First-principles data

Within r²SCAN, Sc₂RhAu (space group #123) is found to have a N(E) within ~0.2 eV of E_F of 0.634 states/eV per atom and an avg. Fermi velocity v_F of 5.172 10⁵ m/s. MgAuZn₂Se₄ (space group #121) (+2.4% biaxial strain parallel to (001), zero out-of-plane strain) was studied in GGA-PBEsol, where its N(E) within ~0.2 eV of E_F equals 0.643 states/eV per atom, its ΔE vs. the undeformed cell equals 9.650 meV per atom and its half-trace of the in-plane stress tensor (compression negative) equals 2.526 GPa. Within GGA-PBEsol, Sc₃O (space group #182) is found to have a N(E) within ~0.2 eV of E_F of 1.417 states/eV per atom, a G_VRH of 52.33 GPa, a Young's modulus E in the Hill approximation of 131.6 GPa, a C11 of 157.3 GPa, a C12 of 62.43 GPa and a C13 of 50.45 GPa. AgAuCuSbSe₄ (space group #16) (cell parameters taken from AgAuCuSbTe₄) was studied in GGA-PBEsol, where its N(E) within ~0.2 eV of E_F equals 0.928 states/eV per atom. IrGaAl₂ (space group #63) (cell parameters taken from CoGaAl₂) was studied in HSE, where its N(E) within ~0.2 eV of E_F equals 0.241 states/eV per atom. Within vdW-DF3-opt2, ZnSn (space group #221) is found to have a N(E) within ~0.2 eV of E_F of 0.465 states/eV per atom and an avg. Fermi velocity v_F of 13.23 10⁵ m/s. Within GGA-PBEsol, CsBiN (space group #12) (+1% (010) biaxial strain) is found to have a N(E) within ~0.2 eV of E_F of 0.554 states/eV per atom, a ΔE vs. the undeformed cell of 0.431 meV per atom and a half-trace of the in-plane stress tensor (compression negative) of 0.178 GPa. Zr₄SnPN₂ (space group #187) was studied in vdW-DF3-opt1, where its N(E) within ~0.2 eV of E_F equals 0.349 states/eV per atom.